DFT results

At the DFT-HSE06 level, the (11-20) surface of FeCoPtNi (space group R3m) (3.9 Å film) (remark: doubtful: it includes the strain energy of another functional's geometry) shows a surface energy of 1.81 J/m2.
At the r2SCAN+D3(BJ) level, a neutral S vacancy (next to 2 Hf and 1 Zr) in Hf2Zr2SnS10 (space group P-1) (30-atom cell) shows a mean outward shift of the defect site's first shell of neighbours of 0.382 Å and a largest shift of a host atom of 0.477 Å.
According to SevenNet-0 (machine-learned potential), a substitutional Zn impurity at the As site in La2Pt3As (space group Fmmm) (site fraction 1/6) has a substitution energy of 0.59 eV.
According to DFT-r2SCAN, the (11-20) surface of Hf4Sb2AsP (space group P-3m1) (7.6 Å film) has a surface energy of 1.53 J/m2.
At the DFT-HSE06 level, HfTa3 (space group P4/mmm) shows a volume of 19.0 Å³/atom.
According to r2SCAN+SOC, La2Lu2Te2SeS (space group P2/m) (remark: doubtful: it includes the strain energy of another functional's geometry) has an energy of formation of -1.77 eV/atom.
At the HISS level, a (100) slab of AuSnAs (space group C2) (d_slab = 16.7 Å) shows a theoretical band gap of 0.00 eV.
According to DFT-HSE06, a neutral Sn vacancy in Ag4SnBi (space group F-43m) (simulation box of 24 atoms) has a density of states within about 0.4 eV of the Fermi level of 0.303 states/eV per atom.